Simulation summary

formula	symmetry	case	theory	remark	result
CGaLi	F-43m	-	r2SCAN	doubtful: two programs disagree under PBEsol	lattice thermal conductivity at 300 K, averaged over x, y and z 38.10 W/m·K; average κ_L at 300 K (isotopically pure) 48.25 W/m·K
PbSi7	P3m1	-	PBEsol	-	lowest zone-centre optic mode frequency (negative when imaginary) 43.46 cm⁻¹
Sc6As2PSe3	C2/m	+1.2% uniaxial strain along [100]	PET-OMat-S (machine-learned potential)	without LO-TO splitting	top zone-centre optical mode 296 cm⁻¹
WReS3Te	P3m1	+1.12% shear strain between [0001] and [1-100]	HSE06+D3(BJ)	-	density of states within about 0.2 eV of the Fermi energy 0.280 states/eV per atom; E_strained − E_unstrained 0.179 meV/atom; shear stress 0.281 GPa
CO3Sr	Imm2	-	rMS-RPBEl	doubtful	direction-averaged hole mass m_h (harmonic mean) 3.954 m_0
HfPtS2Se2	P-3m1	-	LDA	-	formation energy per atom -1.04 eV/atom
Ta2WTiC2	Pm	-	v2-sregTM	-	computed band gap 0.00 eV
OsRuSe4	P2_1/c	-	LDA	-	density of states within about 0.4 eV of the Fermi energy 0.406 states/eV per atom
BaCaPd	P21/m	-	HSE06	-	density of states within about 0.2 eV of the Fermi energy 0.421 states/eV per atom; Voigt–Reuss–Hill shear modulus 9.46 GPa; Young's modulus E in the Hill approximation 24.24 GPa; ν (Hill average) 0.281; longitudinal sound speed in the polycrystalline material 2.753 km/s; v_t (polycrystal) 1.520 km/s
In2Al2SbAs3	P-4m2	-	PBEsol+D3+SOC	doubtful: the gap is so narrow that the bands may be crossed or inverted	computed minimum direct band gap 0.067 eV
AlCaMg	P-62m	-	r2SCAN	-	electron-phonon resistivity at 300 K 27.4 μΩ-cm
CsNa2BiF6	R3	-	HISS+SOC	-	computed band gap 6.46 eV
CaNiCuSi2	I-4m2	-	HSE06	-	B_0 105 GPa
Na4RaP2	R-3m	-	PBEsol+SOC	-	electron band mass 0.09 m_0
Ag2Sb	C2/c	-	r2SCAN	-	computed band gap 0.00 eV
B2 InPd	-	+1.6% uniaxial strain along [110], other dimensions held	r2SCAN	without LO-TO splitting	top zone-centre optical mode 140 cm⁻¹